Computed values

According to RPBE, trigonal YGa2Al3N6 [P3m1] has a direction-averaged hole mass mh (harmonic mean) of 0.866 m0.

At the PBE level, a freestanding sheet of MgCl2 shows a direction-averaged hole mass mh (harmonic mean) of 1.015 m0 and an average in-plane Young's modulus of the sheet of 36.44 N/m.

At the PBEsol level, trigonal PbZnSSe [P3m1] shows a direction-averaged hole mass mh (harmonic mean) of 0.784 m0.

At the PBEsol level, monoclinic ordered ZnGeAs0.5P1.5 [C2] shows a direction-averaged hole mass mh (harmonic mean) of 0.169 m0.

According to AM05, LaTaO4 [P21/c] has a direction-averaged hole mass mh (harmonic mean) of 2.158 m0.

At the PBEsol level, rhombohedral LuInGa2O6 [R3] (-1.6% biaxial strain in the (0001) plane) (remark: doubtful) shows a direction-averaged hole mass mh (harmonic mean) of 2.259 m0.

At the WC level, rhombohedral Sc4In3N7 [R-3m] (R-3m order with 43% unlike pairs) shows a direction-averaged hole mass mh (harmonic mean) of 0.424 m0 and an E − E(R3m ordering) of 9.388 meV per atom.

According to optB88-vdW, Cu4InGa3O8 [P-3m1] (+2% biaxial strain in the (10-10) plane, other dimensions held) (remark: doubtful) has a direction-averaged hole mass mh (harmonic mean) of 1.863 m0.

According to LDA, rhombohedral BiAlO3 [R3c] (remark: doubtful) has a direction-averaged hole mass mh (harmonic mean) of 2.073 m0.

According to GLLB-SC, orthorhombic TiSn3O8 [Immm] has a direction-averaged hole mass mh (harmonic mean) of 2.046 m0.

According to r2SCAN, monoclinic ordered Ga1.5Al0.5BN3 [Cm] has a direction-averaged hole mass mh (harmonic mean) of 0.655 m0.

At the LDA level, tetragonal BaPt2Se3 [P4_12_12] (remark: doubtful) shows a direction-averaged hole mass mh (harmonic mean) of 2.347 m0.

According to mBJ, trigonal InAl2N3 [P3m1] (remark: doubtful) has a direction-averaged hole mass mh (harmonic mean) of 0.758 m0.

At the SCAN level, tetragonal NaCuMgTe2 [P-4m2] shows a direction-averaged hole mass mh (harmonic mean) of 0.439 m0.

At the PBE+D3(BJ) level, CdBiO2Cl [P21/m] (+1% uniaxial strain along [001], other dimensions held) (remark: doubtful) shows a direction-averaged hole mass mh (harmonic mean) of 2.268 m0.

At the PBEsol level, monoclinic GeSi2O6 [C2] (+1.6% biaxial strain in the (001) plane) (remark: doubtful) shows a direction-averaged hole mass mh (harmonic mean) of 3.282 m0.

At the WC level, Cs3As [Fm-3m] shows a direction-averaged hole mass mh (harmonic mean) of 0.733 m0.

At the r²SCAN+D3(BJ) level, trigonal Hf2ZrS3Se3 [P3m1] (+0.75% biaxial strain in the (0001) plane) shows a direction-averaged hole mass mh (harmonic mean) of 0.287 m0, an E_strained − E_unstrained of 1.328 meV per atom and a ⟨σ∥⟩ (tension positive) of 1.217 GPa.

According to rev-vdW-DF2, orthorhombic ordered W0.25Mo0.75Te2 [Imm2] (remark: doubtful) has a direction-averaged hole mass mh (harmonic mean) of 1.521 m0.

According to optB88-vdW, tetragonal ordered Ba0.5Sr0.5Hf0.5Ti0.5O3 [P4/mmm] (remark: doubtful) has a direction-averaged hole mass mh (harmonic mean) of 1.231 m0.

At the r2SCAN level, LaPb2NbO6 [Pmm2] (remark: doubtful) shows a direction-averaged hole mass mh (harmonic mean) of 0.918 m0.

At the PBEsol level, monoclinic ordered Ga0.2Sc0.6Al0.2N [Cm] shows a direction-averaged hole mass mh (harmonic mean) of 0.459 m0.

At the PBE level, orthorhombic ordered YSc0.5In0.5N2 [Pmmm] (+2.25% shear strain between [100] and [010]) shows a direction-averaged hole mass mh (harmonic mean) of 0.361 m0, an E_strained − E_unstrained of 2.687 meV per atom and a shearing stress of 2.809 GPa.

At the r2SCAN level, 10H-ZnS (+0.8% biaxial strain in the (0001) plane) shows a direction-averaged hole mass mh (harmonic mean) of 0.441 m0, an E_strained − E_unstrained of 1.130 meV per atom and a ⟨σ∥⟩ (tension positive) of 1.321 GPa. In the lab, unstrained ZnS (phase not stated) shows a hole mass of 0.58 m_e.

According to PBEsol, monoclinic InAlO3 [C2/m] (remark: doubtful) has a direction-averaged hole mass mh (harmonic mean) of 4.629 m0.

At the PBE level, rhombohedral K3SbTe4 [R3c] shows a direction-averaged hole mass mh (harmonic mean) of 0.945 m0.

According to r²SCAN+D3(BJ), triclinic ordered BeI1.25Br0.75 [P1] (at 1 GPa) (remark: doubtful) has a direction-averaged hole mass mh (harmonic mean) of 2.166 m0.

At the PBE+D3 level, tetragonal ordered Ga0.25In0.25Al0.5N [P4/mmm] (at 4 GPa) (remark: doubtful) shows a direction-averaged hole mass mh (harmonic mean) of 0.446 m0.

According to PBE, beta-quartz SiO2 (+2.4% biaxial strain in the (0001) plane) (remark: doubtful: the differences between the cells may be largely numerical noise or rounding) has a direction-averaged hole mass mh (harmonic mean) of 2.463 m0.

At the PBE level, MgCd2ZnO4 [P3m1] (-1% biaxial strain in the (11-20) plane) shows a direction-averaged hole mass mh (harmonic mean) of 0.329 m0, an E_strained − E_unstrained of 1.370 meV per atom and a ⟨σ∥⟩ (tension positive) of -1.376 GPa.

According to LDA, tetragonal Sr3PbTi2O9 [P4/mmm] has a direction-averaged hole mass mh (harmonic mean) of 0.576 m0.

At the PBEsol level, hexagonal ZrSiC2 [P6_3mc] shows a direction-averaged hole mass mh (harmonic mean) of 0.199 m0.